DFT results

We ran r²SCAN on the In<sub>Sn</sub> defect in Zr<sub>6</sub>IrSn<sub>2</sub> [No. 189] (site fraction 1/6) and found that its lattice constant a is 8.056 Å, its cell length c is 3.530 Å, its ⟨d<sub>NN</sub>⟩ (dopant site, 9-fold coordination) is 3.069 Å and its relative change in volume per atom is 0.125 %.
We ran PBEsol on a (100) slab of Pd<sub>8</sub>CuIn<sub>2</sub> (approximately 13 Å thick, indexed in the ordered unit cell, with Sn on the outermost In sites) and found that its mean nearest-neighbour (NN) spacing is 2.655 Å, its geometric thickness (center to center of the outermost atoms) is 12.18 Å and its nearest-neighbour distance from a substitution site to the rest of the slab is 2.624 Å.
We ran r2SCAN+rVV10 on Zn substituting for In in Sc3Pd2In3 [P-62m] (1 in 9) (remark: doubtful: the average over energy may be far from the value at the Fermi level itself, and can even change the other way) and found that its electronic density of states near the Fermi level (within about 0.4 eV) is 0.556 states/eV per atom.
When Pt<sub>2</sub>InS<sub>3</sub> [No. 164] is calculated with SevenNet-l3i5 (machine-learned potential), the formation energy is -0.45 eV per atom.